Simulation summary

crystal	symmetry	system	theory	remark	result
WGeSi	Cmmm	-	HISS+SOC	-	density of states within about 0.2 eV of the Fermi level 0.059 states/eV per atom
HfTi$_2$NbN$_4$	Pmm2	-	PET-OMat-S (machine-learned potential)	-	formation energy -1.54 eV/atom
HfZrCTe	P6$_3$mc	-	r²SCAN+SOC	-	density of states within about 0.2 eV of the Fermi level 0.220 states/eV per atom
In$_2$Ge	C2/m	-	DFT (PBEsol)	without LO-TO splitting	highest zone-center phonon 160 cm-1
Cu$_3$Mn	R$\bar{3}$m	-	DFT (r2SCAN)	not the ground state	formation energy 0.08 eV/atom
LaYCN$_2$O$_2$	P3m1	-	DFT (PBEsol)	-	formation energy -2.22 eV/atom
Cd$_2$MnS$_3$	P6$_3$mc	biaxially strained by +3% in the (11$\bar{2}$0) plane	r²SCAN+rVV10	not the ground state	magnetic moment 0.83 μB/atom
Cs$_2$GeF$_2$Cl$_4$	I4/mmm	-	DFT (r2SCAN)	doubtful	hole mass (harmonic mean over directions) 1.637 m_e
NbWVO9	P3m1	-	PET-OMat-S (machine-learned potential)	-	lowest optical phonon at the zone centre (negative if imaginary) 98.55 cm⁻¹
dimagnesium silicate	I$\bar{4}$2d	pressurized to 6 GPa	DFT (r2SCAN)	-	change in volume -6.553 %
Sr$_2$ZnPBi	P2$_1$/m	-	PET-OMAD-S+D3(BJ) (machine-learned potential)	-	lowest optical phonon at the zone centre (negative if imaginary) 36.66 cm⁻¹; mean lattice thermal conductivity at 300 K 1.766 W/(m K); mean lattice thermal conductivity at 300 K with a single isotope of each element 1.774 W/(m K)
In$_2$Ga$_2$Al$_2$Sb$_5$As	P1	-	hybrid DFT (HSE06)	-	calculated band gap 0.86 eV